DFT results

When the CdSe(100) [F-43m]/Cu2ZnGeTe4(100) [I-4] heterointerface, coincidence cell 2 is calculated with r2SCAN+rVV10 with HSE06 band edges, the ΔE_v (film relative to the substrate) is -1.18 eV and the ΔE_c (film relative to the substrate) is -0.181 eV.

We ran r2SCAN+rVV10 on NaYS2(10-14) [R-3m] with a Pt(100) [Fm-3m] overlayer (remark: this method failed a lab check: work of separation) and found that its work of separation per unit area is 1.82 J m-2.

When In2O3(110) [Ia-3] with a CuCl(110) [F-43m] overlayer is calculated with r2SCAN+rVV10, the work of separation per unit area is 1.11 J m-2, the shortest nearest-neighbour distance across the interface is 1.85 Å and the interface dipole is 0.280 eV.

We ran r2SCAN+rVV10 with HSE06 band edges on the BeO(10-10) [P63mc]/MgTe(10-10) [P63mc] heterointerface and found that its ΔE_v (film relative to the substrate) is -3.82 eV and its ΔE_c (film relative to the substrate) is 2.66 eV.

We ran r2SCAN+rVV10 with HSE06 band edges on 1L-PtTeS/1L-W0.75Mo0.25Se2 (remark: unreliable, as it has next to no gap) and found that its ΔE_c (top layer relative to the bottom layer) is -1.50 eV.

When ZnSb2O6(100) [P42/mnm] with a NdSb(100) [Fm-3m] overlayer is calculated with r2SCAN+rVV10 (remark: this method failed a lab check: work of separation), the work of separation per unit area is 1.95 J m-2.

We ran r2SCAN+rVV10 with HSE06 band edges on the GaN(111)A [F-43m]/MoS2(0001) [R3m] heterointerface and found that its ΔE_v (film relative to the substrate) is -2.02 eV and its ΔE_c (film relative to the substrate) is -0.430 eV.

When Li7CuTe2O10 (P-1, no. 2) is calculated with DD-r2SCANH with spin-orbit coupling, the calculated VBM–CBM gap is 3.36 eV.